Simulation summary

compound  symmetry  system  functional  remark  result
hexagonal Cu1 Ga1 Mn1  No. 194  +2.4% biaxial strain in the (11-20) plane, other dimensions held  SevenNet-l3i5 (machine-learned potential)  -  elastic strain energy 7.895 meV/atom; mean in-plane stress σ∥ (positive = tensile) 3.627 GPa
Ca3AlO  Pm-3m  +1% uniaxial strain along [110]  HSE  doubtful: the k-mesh, or the interpolation on it, may be too coarse  elastic strain energy 0.754 meV/atom; uniaxial tensile stress (negative in compression) 1.048 GPa